First-principles data

crystal & space group & system & functional & remark & result \\
\hline
Ga3AlP2As2 & Cm & - & MACE-MPA-0 (machine-learned potential) & - & cell volume per atom 22.1 Å3/atom \\
Sr2BiSbO6 & R-3 & - & PBEsol & - & formation energy -2.15 eV/atom \\
Ga2AlPSb2 & P3m1 & +2% (10-10) biaxial strain & PBEsol & - & cell volume per atom 26.6 Å3/atom \\
BeZnSnPbAs4 & I-4 & - & vdW-DF2 & - & formation energy -0.12 eV/atom \\
In2GeCl2Br2 & Immm & - & LDA & - & electron effective mass 0.41 m0 \\
stannite-type Cu2MnSnSe4 & - & - & N12 & - & cell volume per atom 23.0 Å3/atom \\
Ca2AlGaO5 & Cm & - & PBEsol & - & electron effective mass 0.39 m0 \\
Ta2GeSi3 & P4/nmm & same cell size and shape as W2GeSi3 & HSE06 & - & density of electronic states g(E) within roughly 0.4 eV on either side of the Fermi level 0.221 states/eV per atom \\
Hf5TiS6 & P-62m & - & mBEEF & - & cell volume per atom 16.5 Å3/atom \\
RbKZn2P2 & P-3m1 & - & TASK & - & reciprocal of the direction-averaged inverse hole effective mass 0.252 m0 \\
MnGa2S4 & I-4 & -1.5% (001) biaxial strain & HSE06 & - & net spin moment 0.71 Bohr magnetons per atom \\
SrMg2AsSb & P3m1 & same cell size and shape as CaMg2AsSb & vdW-DF & - & computed band-gap energy 1.21 eV \\
Pb2Sb2STe4 & R3m & - & rVV10 & without LO-TO splitting & highest-frequency Γ mode without LO–TO splitting 192 cm^-1 \\
LaRhAsF & P4/nmm & - & PET-MAD-S 1.6 (machine-learned potential) & - & bulk modulus K 101 GPa \\
BaLuIn2 & P4/mmm & - & WC & - & computed band-gap energy 0.00 eV \\
CaNiGeSi2 & I4mm & - & optB88-vdW & - & cell volume per atom 17.1 Å3/atom \\
Li4CaN2 & R-3m & - & HSE06 & - & computed band-gap energy 0.00 eV \\
HfSn2Te6 & P-3m1 & +2% biaxial strain in the (0001) plane, other dimensions held & r2SCAN+D3(BJ) & - & average nearest-neighbor distance ⟨d_NN⟩ 2.946 angstrom; shortest Te nearest-neighbour distance 2.920 angstrom; distance from Te to its farthest first-shell neighbor 2.960 angstrom \\
Mg2Y3Sn & P-3m1 & - & r2SCAN & - & crystal density 4.490 g/cm^3; average nearest-neighbor distance ⟨d_NN⟩ 3.188 angstrom; a 5.323 angstrom; c-axis lattice parameter 6.543 angstrom; average nearest-neighbor distance at the 8-coordinate Sn site 3.251 angstrom \\
Ca3NbO4 & P2/c & same cell size and shape as Ca3VO4 & r2SCAN & - & wavenumber of the lowest-lying optical phonon at the Brillouin zone centre (negative if imaginary) -152.6 cm^-1 \\
ZrTiNSe & R3m & - & LDA (VWN) & - & computed band-gap energy 0.00 eV \\
GeC & R-3m & +3% biaxial strain in the (10-10) plane & PET-OMat-S (machine-learned potential) & - & strain energy 24.80 meV atom⁻¹; direction-averaged in-plane stress σ_ip (positive for tension) 9.778 GPa \\
C49 TiSi2 & - & +4.5% [001] uniaxial strain & PBEsol & without LO-TO splitting & highest-frequency Γ mode without LO–TO splitting 429 cm^-1 \\
TlZnInI2Br4 & C2 & - & PET-OMAD-S+D3(BJ) (machine-learned potential) & - & formation energy -0.94 eV/atom \\